{"formula": "tetragonal Pd2CaAs2", "sg": "I4/mmm", "xc": "DFT (r2SCAN)", "stiffness matrix element C11 [GPa]": 143, "stiffness matrix element C12 [GPa]": 58.3, "stiffness matrix element C13 [GPa]": 82.8, "stiffness matrix element C33 [GPa]": 152, "stiffness matrix element C44 [GPa]": 34.9, "stiffness matrix element C66 [GPa]": 17.7}
{"formula": "BiSe2", "sg": "C2/m", "xc": "r²SCAN+rVV10", "stiffness matrix element C46 [GPa]": 7.0}
{"formula": "orthorhombic Mn2Mg3O8", "sg": "Cmce", "xc": "r²SCAN+U", "stiffness matrix element C44 [GPa]": 57.7, "stiffness matrix element C55 [GPa]": 80.7, "stiffness matrix element C66 [GPa]": 67.5}
{"formula": "Ni2(m-dobdc) (C8H2Ni2O6)", "xc": "r²SCAN+rVV10", "stiffness matrix element C11 [GPa]": 30.7, "stiffness matrix element C12 [GPa]": 25.4, "stiffness matrix element C13 [GPa]": 6.0, "stiffness matrix element C33 [GPa]": 37.6, "stiffness matrix element C44 [GPa]": 18.6, "stiffness matrix element C14 [GPa]": 5.0}
{"formula": "triclinic SrNa3B5O10", "sg": "P-1", "xc": "DFT (r2SCAN)", "stiffness matrix element C45 [GPa]": 8.9, "stiffness matrix element C46 [GPa]": 9.7, "stiffness matrix element C56 [GPa]": 9.9}
{"formula": "YCo2SiC", "sg": "Cmcm", "xc": "DFT (r2SCAN)", "stiffness matrix element C44 [GPa]": 70.6, "stiffness matrix element C55 [GPa]": 131, "stiffness matrix element C66 [GPa]": 94.5}
{"formula": "triclinic SrCaNiP2O8", "sg": "P-1", "xc": "r²SCAN+U", "stiffness matrix element C24 [GPa]": -6.9, "stiffness matrix element C25 [GPa]": 3.9, "stiffness matrix element C26 [GPa]": 6.5, "stiffness matrix element C34 [GPa]": 10.0, "stiffness matrix element C35 [GPa]": 4.5, "stiffness matrix element C36 [GPa]": 1.5}
{"formula": "cubic Al3HoPb2O8", "sg": "Pn-3m", "xc": "DFT (r2SCAN)", "stiffness matrix element C11 [GPa]": 156, "stiffness matrix element C12 [GPa]": 86.5, "stiffness matrix element C44 [GPa]": 69.8}